First-principles data

Within r2SCAN+rVV10//rev-vdW-DF2, the reaction SiHCl* → SiH* + Cl* on Ru/Si-terminated CsCl-type RuSi(110) (remark: the same calculation in rev-vdW-DF2 missed its lab check; the saddle has no imaginary mode on a rigid slab) is found to have an activation barrier from the adsorbed reactant of 0.57 eV.

Within rev-vdW-DF2, an ordered monolayer of the thiol C12H26S (R-SH → RS* + ½ H2, R = dodecyl) on clean Ag(111) (packing density 4.63 molecules/nm², 1 per supercell) (remark: not checked against measurements; without the metal adatoms that real thiolates bind) is found to have a reaction energy per molecule (from the uncoated surface and the gas, negative if favourable) of -1.64 eV and a reaction energy per area (from the uncoated surface and the gas, negative if favourable) of -7.6 eV/nm².

Hfᵢ in diamond cubic elemental silicon (Fd-3m) (spin state with total moment 2 μB for defect charge +2 and 3 μB for defect charge +1) was studied in DFT (r2SCAN) (remark: the spin is unsure; such energies were too low in their lab check), where its vertical emission energy if radiative (electron capture at charge +2) equals 0.62 eV, its vertical photoionization energy (electron release from charge +1) equals 0.76 eV and its vertical photoionization energy (hole release from charge +2) equals 0.15 eV.

monoclinic (P21/c) ZrO2 with Cr on 6.25% of the cation sites and compensating vacancies on 1.56% of the O sites (stress-free, one quasi-random Zr30Cr2O63 cell) was studied in DFT (r2SCAN) (remark: not checked against measurements), where its mean optical permittivity equals 4.86.

Within a collision-limit estimate on ωB97M-V//PBE0-D3(BJ), the gas-phase reaction Pt(MeCp)2 → Pt(MeCp) + MeCp (remark: not checked against measurements) is found to have a log10 of an upper bound on the high-pressure rate constant in s⁻¹ (200 °C) of -14.9, a log10 of an upper bound on the high-pressure rate constant in s⁻¹ (300 °C) of -8.6 and a log10 of an upper bound on the high-pressure rate constant in s⁻¹ (400 °C) of -4.1.

Within transition-state theory on rev-vdW-DF2//r2SCAN+rVV10, the reaction C5HF6O2* + H2 → Hhfac + H* at a full inhibitor layer of hexafluoroacetylacetone (enol) (bound by Hhfac → C5HO2F6* + ½ H2; 2.7 per nm²) on bare Cu(111) (1.48 nm² cell, gas at 10 Pa) (remark: r2SCAN+rVV10 missed its lab check on layers' densities and losses; a lower path may exist) is found to have a log10 of the net rate per site in s⁻¹, ignoring competing reactions (150 °C) of -4.2, a log10 of the net rate per site in s⁻¹, ignoring competing reactions (250 °C) of -2.9, a log10 of the net rate per site in s⁻¹, ignoring competing reactions (350 °C) of -2.0 and a log10 of the net rate per site in s⁻¹, ignoring competing reactions (450 °C) of -1.4.

Ge_Si-Kᵢ in low quartz (silicon dioxide) (in the q = +1 charge state) was studied in DFT (r2SCAN) (remark: such values missed their lab check), where its initial-state O 1s binding-energy shift from the perfect crystal (one atom 3.2 Å from the defect's centre, the higher in value of 2 sorts there) equals 1.21 eV, its initial-state O 1s binding-energy shift from the perfect crystal (one atom 3.4 Å from the defect's centre) equals 0.99 eV, its initial-state Si 2p binding-energy shift from the perfect crystal (one atom 3.7 Å from the defect's centre) equals 1.11 eV, its initial-state O 1s binding-energy shift from the perfect crystal (one atom 3.7 Å from the defect's centre) equals 1.18 eV, its initial-state Si 2p binding-energy shift from the perfect crystal (one atom 3.8 Å from the defect's centre) equals 0.90 eV and its initial-state O 1s binding-energy shift from the perfect crystal (one atom 4.2 Å from the defect's centre) equals 1.01 eV.

Within r2SCAN+rVV10, the 180° domain wall on (11-20) in wurtzite ZnS (the armchair inversion boundary, at +2% biaxial strain across the polar axis) (remark: not checked against measurements) is found to have a wall energy of 168.2 mJ/m², a barrier for the whole wall to move one step of 118.1 mJ/m² and a change in polarization across the wall of 122.0 μC/cm².

A Zn atom (bonded to 3 O; to 4 O without the defect; 3.14 Å from the defect) at an O vacancy (charge +2; the missing O was bonded to 2 In and 1 Ga; nearest metals In at 2.4 Å, In at 2.5 Å, Ga at 2.9 Å, Ga at 3.0 Å and Zn at 3.1 Å) in amorphous InGaZnO4 of low density (5.53 g/cm³) was studied in LAK on r2SCAN geometries (remark: such values missed their lab check; a learned potential made the glass), where its quadrupole coupling C_Q of ⁶⁷Zn equals 52.2 MHz.

The reaction HfCp(NMe2)3 → C11H22HfN3* + H* (by C-H scission; HfCp(NMe2)3 = (cyclopentadienyl)tris(dimethylamido)hafnium) at a full inhibitor layer of diethyl sulfide (bound by Et2S → C2H5S* + C2H5*; 2.7 per nm²), less one molecule per cell, on clean W(110) (supercell area 1.48 nm², p_gas = 10 Pa) was studied in transition-state theory on optB88-vdW//r2SCAN+rVV10 (remark: not checked against measurements; an unconfirmed saddle; the inhibitors move aside, over an unknown barrier; with estimated vibrations), where its Arrhenius activation energy of the reaction from the adsorbed state (250 °C) equals 0.37 eV, its log10 of the rate constant of the reaction from the adsorbed state in s⁻¹ (250 °C) equals 9.5, its log10 of the reverse rate constant in s⁻¹ (250 °C) equals 7.5 and its log10 of the reaction probability per collision (250 °C) equals -2.3.

Within DFT (r2SCAN), an O atom (bonded to 3 In at 2.09 to 2.15 Å) (the lower in coupling of 2 such) in a-In₂O₃ (defect-free, melt-quenched sample 2) (remark: such values missed their lab check; a learned potential made the glass) is found to have a quadrupole coupling C_Q of ¹⁷O of 3.77 MHz and a field-gradient asymmetry η of 0.79.

Within hybrid DFT (HSE06), Inᵢ in ZB indium(III) phosphide (charge +2, spin 1/2, about Td symmetry, nucleus: In with 4 P at 2.62 Å and 6 In at 3.14 Å, part of the defect and with the most spin) (remark: the isotropic part lacks core polarization) is found to have a principal ¹¹⁵In hyperfine value (smallest in size) of 6933 MHz, a principal ¹¹⁵In hyperfine value (middle in size) of 6933 MHz and a principal ¹¹⁵In hyperfine value (largest in size) of 6933 MHz.